{"formula": "InGaSTe₂", "sg": "Cc", "case": "biaxial ε∥ = -0.5%, (001) plane", "xc": "TPSSh", "calculated band gap [eV]": 2.00}
{"formula": "intermetallic Mg₅Y₃", "sg": "I4/mmm", "xc": "HSE06", "calculated band gap [eV]": 0.00}
{"formula": "ordered Ba₀.₅Sr₀.₅PbBr₄", "sg": "P-1", "xc": "HSE06", "calculated band gap [eV]": 3.85}
{"formula": "ordered HgS₀.₂₅Te₀.₅Se₀.₂₅", "sg": "Cm", "xc": "r2SCAN", "calculated band gap [eV]": 0.00}